Simulation summary

Calculations on the second transition state in the aqueous cleavage of the Si-C bond of Si(OH)2F-CH2SiH3 (a cluster model of SiC or SiCO) by F⁻ (3 further explicit waters, etchant at 1 mol/L, associative path; at this point: Si-C breaks and H transfer) with ωB97M-V/SMD//B3LYP-D4 yield a Si-C Wiberg bond order (bond to the leaving group) of 0.17, an intrinsic atomic orbital charge on the central Si of 1.99 e and an intrinsic atomic orbital charge on the leaving C of -1.20 e. With ωB97M-V/SMD//B3LYP-D4, we obtain for the third transition state in the aqueous cleavage of the Si-C bond of Si(OSiH3)(OH)2-CH3 (a cluster model of a low-k organosilicate) by water (3 further explicit waters, in pure water, associative path; at this point: Si-C breaks and 2 H transfers) a Si-C Wiberg bond order (bond to the leaving group) of 0.37, an intrinsic atomic orbital charge on the central Si of 1.83 e and an intrinsic atomic orbital charge on the leaving C of -0.96 e. Calculations on the intermediate in the aqueous cleavage of the Si-C bond of Si(OH)3-CH2Si(OH)3 (a cluster model of SiC or SiCO) by OH⁻ (3 further explicit waters, etchant at 1 mol/L, associative path; at this point: adduct) with ωB97M-V/SMD//B3LYP-D4 yield a Si-C Wiberg bond order (bond to the leaving group) of 0.71, an intrinsic atomic orbital charge on the central Si of 1.77 e and an intrinsic atomic orbital charge on the leaving C of -1.19 e. With ωB97M-V/SMD//B3LYP-D4, we obtain for the intermediate in the aqueous cleavage of the Si-C bond of Si(OH)3-CH(SiH3)2 (a cluster model of SiC or SiCO) by HF (3 further explicit waters, etchant at 1 mol/L, associative path; at this point: adduct) a Si-C Wiberg bond order (bond to the leaving group) of 0.69, an intrinsic atomic orbital charge on the central Si of 1.82 e, an intrinsic atomic orbital charge on the leaving C of -1.30 e and a Si-F Wiberg bond order (new bond) of 0.44. Calculations on the intermediate in the aqueous cleavage of the Si-C bond of Si(OH)3-CH3 (a cluster model of a low-k organosilicate) by OH⁻ with N(CH3)4⁺ (3 further explicit waters, etchant at 1 mol/L, its parts already together, associative path; at this point: adduct) with ωB97M-V/SMD//B3LYP-D4 yield a Si-C Wiberg bond order (bond to the leaving group) of 0.74, an intrinsic atomic orbital charge on the central Si of 1.77 e and an intrinsic atomic orbital charge on the leaving C of -0.92 e. Calculations on TS2 (Si(NH2)3-CH2SiH3 + HF, Si–C cleavage, SiCN cluster model, aq.) (3 further explicit waters, etchant at 1 mol/L, associative path; at this point: Si-O forms and H transfer) with ωB97M-V/SMD//B3LYP-D4 yield a Si-C Wiberg bond order (bond to the leaving group) of 0.75, an intrinsic atomic orbital charge on the central Si of 1.70 e, an intrinsic atomic orbital charge on the leaving C of -1.10 e and a Si-O Wiberg bond order (forming bond) of 0.14. With ωB97M-V/SMD//B3LYP-D4, we obtain for the intermediate in the aqueous cleavage of the Si-C bond of Si(OH)3-CH2SiH3 (a cluster model of SiC or SiCO) by water (3 further explicit waters, in pure water, associative path; at this point: adduct) a Si-C Wiberg bond order (bond to the leaving group) of 0.73, an intrinsic atomic orbital charge on the central Si of 1.77 e and an intrinsic atomic orbital charge on the leaving C of -1.11 e. With ωB97M-V/SMD//B3LYP-D4, we obtain for the first transition state in the aqueous cleavage of the Si-C bond of Si(OH)3-C(SiH3)3 (a cluster model of SiC or SiCO) by OH⁻ (3 further explicit waters, etchant at 1 mol/L, associative path; at this point: Si-O forms) a Si-C Wiberg bond order (bond to the leaving group) of 0.68, an intrinsic atomic orbital charge on the central Si of 1.77 e, an intrinsic atomic orbital charge on the leaving C of -1.44 e and a Si-O Wiberg bond order (forming bond) of 0.23.